compound; symmetry; method; result
CuV2O6; P-1; Meep, on r2SCAN+U with the gap of HSE06; "wire-grid extinction ratio (ER) at λ = 248 nm 22.4 dB; wire-grid transmittance T at λ = 248 nm 46 %"
MgBe₂Se₃; Cc, monoclinic; r2SCAN+rVV10; maximum directional lattice thermal conductivity at 300 K from the Boltzmann transport equation with r2SCAN 20.25 W/m·K